DFT results

Formula  Space group  System  Method  Remark  Result
SnTiVN4  Cmc21  -  GFN1-xTB (tight binding)  doubtful: it relaxed to a cell whose proportions differ from the given one's by over 8%  lowest optical phonon at the zone centre (negative if imaginary) -87.04 cm⁻¹
strontium yttrium molybdenum oxide (Sr3Y2MoO9)  P-3m1, No. 164  -  DFT-PBEsol  doubtful: two programs disagree under PBEsol  hole mass (harmonic mean over directions) 1.323 m_e
Hg3SnSe2Br6  C2/m, No. 12  -  DFT-HSE06  -  volume 33.3 Å³ per atom
Ir-Rh-Ni compound Ir4Rh5Ni  P4/mmm, No. 123  -1% axial strain in the [001] direction  mBEEF  -  density of states within about 0.2 eV of the Fermi level 1.133 states/eV per atom